vacancy-compensated Ho-doped Pca2₁ HfO₂, Ho on 18.8% of cation sites and vacancies on 4.69% of O sites (stress-free, one quasi-random Hf26Ho6O61 cell) was studied in r2SCAN+rVV10 (remark: the polar phase is strongly distorted), where its mean Bader charge of Ho equals 2.21 e, its mean Bader charge of Hf equals 2.72 e and its mean Bader charge of O equals -1.38 e.